Computed values

compound; symmetry; method; ΔHf [eV/atom]
intermetallic Cu6AuAl; P-6m2; PET-OMAD-S (machine-learned potential); -0.1
intermetallic Au3In; Pm-3m; RPA@r2SCAN; -0.1